First-principles data

triclinic Mn2FeRuN4 [P1] by r²SCAN => largest local spin moment inside an integration sphere 2.77 Bohr magnetons
hexagonal VWPt6 [P-6m2] by r²SCAN => minimum Pt–Pt interatomic distance 2.69 Å, shortest V–Pt bond length 2.76 Å, shortest W–Pt bond length 2.76 Å